DFT results

PRuSe (P2_1/c), at a temperature of 600 K by r2SCAN => frequency below which heat is carried (50%) 94 cm-1, frequency below which heat is carried (90%) 170 cm-1
barium manganese iridium oxide (Ba2MnIrO6) (Fm-3m), at a temperature of 300 K by r2SCAN+U => frequency below which heat is carried (50%) 73 cm-1, frequency below which heat is carried (90%) 195 cm-1